DFT results

DFT-r2SCAN gives ordered Cs2MgSn0.5Si0.5 (Amm2) an electron effective mass of 0.32 electron masses.
DFT-PBEsol gives ordered Cs0.5Rb1.5PdH2 (Amm2) an electron effective mass of 0.32 electron masses.
DFT-PBEsol gives ordered Mg0.4Cd0.6S0.2Te0.8 (Imm2) an electron effective mass of 0.12 electron masses.
DFT-HSE06 predicts that Li3BiO4 (I-43m) has an electron effective mass of 0.52 electron masses.
r2SCAN+D4 predicts that a sheet of SrI2 (R-3m) (3 layers) has an electron effective mass of 0.58 electron masses.
DFT-r2SCAN gives InAl2P2As (I-4m2) (remark: doubtful) an electron effective mass of 0.34 electron masses.
DFT (LDA) predicts that a sheet of ScSbSe2Te (Cm) (1-layer slab) has an electron effective mass of 0.34 electron masses.
OFR2 gives RbCdIrCl6 (P312) (remark: doubtful) an electron effective mass of 4.66 electron masses.
LMBJ predicts that ordered In0.4Al0.2Ga0.4P0.8As0.2 (Cm) has an electron effective mass of 0.16 electron masses.
DFT-HSE06 predicts that Mg2CuInS4 (I-42m) has an electron effective mass of 0.23 electron masses.
SOGGA gives NaMg2AlSe4 (I-42m) an electron effective mass of 0.20 electron masses.
DFT-PBEsol gives PbRuO3 (P21/m) (remark: doubtful) an electron effective mass of 1.17 electron masses.